Calculated properties

Within rev-vdW-DF2, the reaction MoH2Cp2* → MoHCp2* + H* on Mo(110) precovered with 1.1 (Cp) per nm² (1.75 nm² cell) (remark: this method missed its lab check on clean surfaces' barriers; it may split as it lands; the barrier may be far too high, as the path may not begin at the reactant's lowest pose; only an estimate, as no saddle converged) is found to have a forward barrier Ea,fwd, referenced to the adsorbed reactant of 0.36 eV. Tricarbonyl(trimethylenemethane)ruthenium adsorbed on a full inhibitor layer of tris(dimethylamino)(methyl)silane (bound by SiMe(NMe2)3 + H* → SiC5H15N2* + C2H7N; 1.4 per nm²) on amorphous SiO2 with 4.1 OH per nm² (1.45 nm² cell) was studied in transition-state theory on r²SCAN+rVV10 (remark: not checked against measurements; one patch of a glass that a learned potential made; the slab has a lower form; with estimated vibrations), where its kB T² d ln k_des/dT for molecular desorption at 250 °C equals 0.52 eV, its log10 of the pre-exponential factor for molecular desorption in s⁻¹ at 250 °C equals 17.6, its log10 of the first-order rate constant for molecular desorption in s⁻¹ at 150 °C equals 11.3 and its log10 of the first-order rate constant for molecular desorption in s⁻¹ at 250 °C equals 12.5. Within rev-vdW-DF2//r²SCAN+rVV10, the reaction O(surface) + 2 HF(g) → 2 F(surface) + H2O(g) on rearranged form of fluorinated rutile TiO2(110), with terminal F and bridging F, after replacing 3.5 O per nm² by 2 F each (1.15 nm² cell) (remark: not checked against measurements; a rebuilt layer, which a real surface needn't reach; sensitive to the slab's thickness) is found to have an average reaction energy from zero to this coverage of -0.79 eV and a ΔEr averaged over the coverage interval starting at 2.6 nm⁻² and ending at this coverage of -0.64 eV. Within HSE06 on r²SCAN geometries, an In atom (neighbours O at 2.08, 2.12, 2.25 and 2.32 Å; nearest metal Ga at 2.95 Å; 1.89 Å from the defect) with the most spin in its sphere at an O vacancy (charge +1; the missing O was bonded to 1 In and 2 Zn; nearest metals In at 1.9 Å, Zn at 2.4 Å, Zn at 2.7 Å, Ga at 3.2 Å and Ga at 3.4 Å) in low-density a-InGaZnO4 model with ρ = 4.75 g·cm⁻³ (remark: not checked against measurements; a learned potential made the glass; this method's Ga and In couplings were 30 to 70% too small in two measured radicals; the isotropic part lacks core polarization; this form is never the stable one in HSE06) is found to have an isotropic hyperfine interaction with the indium-115 nucleus of 4963 MHz, a ¹¹⁵In hyperfine interaction along the principal axis of weakest coupling of 4871 MHz, a middle eigenvalue of the In-115 hyperfine matrix (ordered by magnitude) of 4879 MHz and a largest-magnitude eigenvalue of the In-115 hyperfine matrix of 5139 MHz. Within harmonic transition-state theory on RPBE//rev-vdW-DF2, the reaction Ru(CH2CHCHCH2)(PhEt)* → Ru(cyclo[C(CHCH3)CHCHCHCHCH])(CH2CHCHCH2)* + H* on Ru(10-11) (PhEt: ethylbenzene) (remark: a bond is so stretched that an adsorbate may be little more than its pieces; the barrier may be far too high, as the path may not begin at the reactant's lowest pose) is found to have a base-10 logarithm of the per-site reverse rate constant in s⁻¹ at 300 °C and unit coverages of 1.6. the gas-phase reaction Si(CH3)3(NHSi(CH3)3) + HOSiH2OSiH2OH → Si(CH3)3(OSiH2OSiH2OH) + Si(CH3)3(NH2) (second reactant: a molecular model of a pair of neighbouring silanols; surface modeled: silica) was studied in PBE0-D3(BJ)//ωB97X-D3(BJ) (remark: not checked against measurements; a proton relay through the neighboring OH wasn't searched, and can be far lower), where its enthalpy barrier at 298 K with respect to the free reactants on the singlet potential energy surface equals 45.4 kJ mol⁻¹. Ga on Hf's site in HfZrO4 in Pc (net spin 0 μB at charge -1 and 1 μB at charge -2) was studied in DD-r²SCAN (remark: one charge is never the lowest (negative U); the host also self-traps holes; such values missed their lab check), where its vertical emission energy for recombination of a valence band hole with the defect in charge state -2 equals 4.39 eV. La-site Al in hexagonal La2O3 in No. 164 (charge -1, spin 1/2, about Cs symmetry, nucleus: La with 7 O at 2.34 to 2.77 Å, 4.09 Å from the atom with the most spin, mean of 2 alike) was studied in PBEsol on HSE06 geometries (remark: the cell is far too small for this state), where its integrated spin magnetization in the atom's Voronoi volume equals 0.006 electrons. Within optB88-vdW//rev-vdW-DF2, the elementary step CH3CN* + O* → CH2CN* + OH* on Cu(111) (remark: the same calculation in rev-vdW-DF2 missed its lab check; a lower minimum lies just before the saddle) is found to have an activation energy relative to the separately adsorbed reactants of 0.27 eV. one Al atom on free-standing monolayer h-BN with a single B vacancy (where it lands) was studied in r²SCAN+rVV10 (remark: this method missed its lab check), where its vertical distance from the sheet midplane equals 0.63 angstrom. SiH4 adsorbed on the clean β-Si3N4(0001) surface (coverage 0.67 per nm², intact) was studied in r²SCAN+rVV10 (remark: not checked against measurements; the surface is metastable, as it has a lower form; at best metastable, as a reacted form is lower in r2SCAN+rVV10), where its binding energy to the surface (negative if bound) equals -0.98 eV. Within r²SCAN + SOC, InNi2Zr2 in No. 127 (r2SCAN structure) is found to have a ballistic-limit conductance per cross-sectional area, current crossing the (001) plane of 0.731 ×10¹⁵ S/m², a ballistic-limit conductance per cross-sectional area, current crossing the (100) plane of 0.317 ×10¹⁵ S/m², a ballistic-limit conductance per cross-sectional area, current crossing the (110) plane of 0.298 ×10¹⁵ S/m², a ballistic-limit conductance per cross-sectional area, current crossing the (101) plane of 0.677 ×10¹⁵ S/m² and a ballistic-limit conductance per cross-sectional area, current crossing the (111) plane of 0.638 ×10¹⁵ S/m². an extra Na atom in amorphous InGaZnO4 (charge +1, Fermi level at mid-gap, mean over cells' lowest sites) was studied in PBEsol on r²SCAN geometries (remark: not checked against measurements; a learned potential made the glass), where its solution energy with respect to elemental bulk Na equals -2.71 eV and its formation energy with μ_Na set to the energy of an isolated Na atom equals -3.86 eV. adsorbed TiBr3 on Al-terminated Al3Ti(110) was studied in detailed balance with unit sticking on RPBE//rev-vdW-DF2 (remark: the same calculation in rev-vdW-DF2 missed its lab check on binding energies; the program warned about an electronic state), where its log10 of the desorption rate constant in s⁻¹ at 200 °C equals 1.4, its log10 of the desorption rate constant in s⁻¹ at 300 °C equals 4.2 and its log10 of the desorption rate constant in s⁻¹ at 400 °C equals 6.1. bilayer H-MoTe2 at 0° twist with one layer sliding from the AbA BcB to the AbA CaC configuration (sites lettered from the bottom, anions in capitals) was studied in optB86b-vdW (remark: the same calculation in r2SCAN+rVV10 missed its lab check; sensitive to the choice of valence shells), where its FK-model width of a shear domain boundary equals 3.30 nm. An O atom (neighbours Ga at 1.86 Å (which has 4 O), Zn at 2.06 Å (4 O), In at 2.12 Å (3 O), In at 2.38 Å (6 O); 4.01 Å from the defect) at an O vacancy holding one H (charge 0; as H on metal; the missing O was bonded to 3 In; nearest metals In at 2.0 Å, In at 2.2 Å, In at 2.4 Å, Zn at 3.4 Å and Zn at 3.5 Å) in amorphous In-Ga-Zn-O (In:Ga:Zn = 3:1:2) was studied in r2SCAN meta-GGA (remark: not checked against measurements; a learned potential made the glass; it may ionize in a larger cell; this form is never the stable one in HSE06), where its Fermi contact coupling A_iso of ¹⁷O equals -109 MHz, its smallest-magnitude principal value of the ¹⁷O hyperfine tensor equals -99.0 MHz, its ¹⁷O hyperfine principal value (intermediate in magnitude) equals -99.0 MHz and its largest-magnitude ¹⁷O A-tensor principal component equals -129 MHz. Within HSE06 hybrid DFT, a missing Al atom in theta-Al2O3 (charge -2, spin 1/2, on the Al site with 4 O at a mean 1.77 Å, about Cs symmetry, nucleus: Al with 4 O at 1.75 to 1.77 Å, 4.31 Å from the atom with the most spin, mean of 2 alike) (remark: the sign means little, as η is near 1) is found to have a ²⁷Al CQ of 5.52 MHz and a η_EFG of 0.93. Within RPBE on r²SCAN+rVV10 geometries, one Na atom on free-standing monolayer GaS with one S vacancy in the upper face (remark: the same calculation in r2SCAN+rVV10 missed its lab check) is found to have a binding energy at the global-minimum site with respect to the free atom, positive if bound of 1.45 eV, a ΔETS for atom permeation, referenced to the gas-phase atom of 1.74 eV, a lowest-energy-site energy with respect to an adatom on the pristine monolayer of -0.97 eV and an energy difference between the penetration transition state and an adatom on the pristine sheet, positive if the transition state is higher of 2.22 eV. The H interstitial in AlCV2 in No. 194 (under 1 bar of H2, if no compound forms) was studied in PBEsol on rescaled r²SCAN geometries (remark: not checked against measurements), where its log₁₀ ceq (dissolved H atoms per host atom, T = 100 °C) equals -4.7, its log₁₀ ceq (dissolved H atoms per host atom, T = 400 °C) equals -4.3 and its log₁₀ ceq (dissolved H atoms per host atom, T = 800 °C) equals -4.0. Within DLPNO-CCSD(T)/CBS//B3LYP-D4 plus ωB97M-V/SMD solvation with no outer waters, aqueous complex formation ([Zn(H2O)6]^2+ + C5H7O2^- = [Zn(C5H7O2)(H2O)4]^+ + 2 H2O) (ligand, in any protonation state: acetylacetonate) (remark: the same calculation in ωB97M-V/SMD missed its lab check; the method's mean absolute error on like measurements is 9.5 log units) is found to have a log10 of the stability constant at 25 °C of 14.4. gaseous BMeF⁺ (singlet, cation of: fluoro(methyl)boron) was studied in ωB97X-D3(BJ), where its distance between the boron and carbon atoms equals 1.488 angstrom, its distance between the boron and fluorine atoms equals 1.231 angstrom and its C-B-F bond angle equals 180 °. loss of one I atom from adsorbed AlH(CH3)2I to the surface, forming AlH(CH3)2* and I*, on Al-terminated Al3Ta(110) was studied in harmonic transition-state theory on RPBE//rev-vdW-DF2 (remark: the barrier may be too low, as DFT didn't follow the whole path), where its log10 of the forward rate constant in s⁻¹ at 200 °C equals 4.4, its log10 of the forward rate constant in s⁻¹ at 300 °C equals 5.7, its log10 of the forward rate constant in s⁻¹ at 400 °C equals 6.6 and its base-10 logarithm of the per-site reverse rate constant in s⁻¹ at 300 °C and unit coverages equals 4.7. Within LAK on r²SCAN geometries, an O atom (bonded to 1 Ga and 3 Zn at 1.80 to 2.36 Å) in amorphous In-Ga-Zn-O (In:Ga:Zn = 1:1:4) (defect-free, quenched sample 1) (remark: such values missed their lab check; a learned potential made the glass) is found to have a ¹⁷O quadrupole coupling constant (C_Q) of -3.42 MHz. adsorbed SiO on W(110) was studied in detailed balance with unit sticking on RPBE//rev-vdW-DF2 (remark: the same calculation in rev-vdW-DF2 missed its lab check on binding energies), where its log10 of the desorption rate constant in s⁻¹ at 200 °C equals -12.5, its log10 of the desorption rate constant in s⁻¹ at 300 °C equals -7.5 and its log10 of the desorption rate constant in s⁻¹ at 400 °C equals -4.0.